Computed values

Within r2SCAN+U, orthorhombic TaMoO$_4$ [Cmmm] is found to have a crystallographic density D$_x$ of 7.87 g/cm³ and a formation energy ΔE$_{cp}$ relative to the most competing phases of 30 meV/atom.
Interstitial hydrogen in tetragonal AgCu$_2$NbSe$_4$ [P$\bar{4}$2m] was studied in r2SCAN, against HSE06's band edges, where its donor depth below E$_c$ equals 0.99 eV, its acceptor charge transition level referenced to the VBM equals 1.20 eV, its deepest defect energy level (above the VBM or below the CBM, whichever is closer) equals 0.99 eV and its formation energy of H_i⁺ at the VBM equals 1.18 eV.
Within HSE06 hybrid DFT, PmCd2F7 [P-1] (remark: 4f levels left out) is found to have a calculated min. direct gap of 5.65 eV and a calculated band gap with SOC of 5.57 eV.
Within r2SCAN meta-GGA, orthorhombic YNb$_2$O$_6$ [Pmc2$_1$] (remark: the magnetic order is undecided) is found to have a magnetic moment per atom of 0.11 Bohr magnetons per atom.
Within r2SCAN meta-GGA, Sc2AsP [P4/nmm] is found to have a magnetic moment per atom of 0.00 Bohr magnetons per atom.
The (010) facet of orthorhombic Ba$_2$PtAu$_2$ [Cmcm] was studied in r2SCAN meta-GGA, where its specific surface energy equals 0.40 J/m2.
Within r2SCAN meta-GGA, cubic Y$_{32}$RhBi$_{15}$Sb$_{16}$ [Pm$\bar{3}$m] is found to have a modulus of rigidity of 38 GPa and a Young's modulus (Y) of 95 GPa.
The (100) facet of wurtzite-derived Zn$_2$SbN$_3$ (slab: large) was studied in the study of adsorption in HSE06 (starting from r2SCAN+rVV10's structures), where its adsorption energy E$_{ads}$ of O at the HSE06 level equals 2.72 eV, its adsorption energy E$_{ads}$ of S at the HSE06 level equals 0.39 eV and its oxygen adsorption energy minus sulfur adsorption energy with the HSE06 hybrid functional equals 2.33 eV.
A zinc-on-gallium substitution in tetragonal MgGa$_2$SiN$_4$ [I$\bar{4}$2m] was studied in the study of a defect (r2SCAN, against HSE06's band edges), where its dopant formation energy at mid-gap equals 1.28 eV.
The (001) facet of tetragonal BiIn$_3$Te$_4$ [I4/mmm] was studied in r2SCAN+rVV10, where its specific surface energy equals 0.36 J/m2.
Within RPBE, the (0001) facet of trigonal Ti$_2$TaGa$_2$C$_2$ [P$\bar{3}$m1] (slab: large) is found to have an E$_{ads}$ of CO (RPBE) of -0.11 eV.
Within r2SCAN+rVV10, a neutral silver monovacancy in monoclinic Cs$_6$Ag$_3$Ta$_2$SbTe$_{12}$ [Cc] (Ag-rich) is found to have a ΔE$_f$ of 0.73 eV.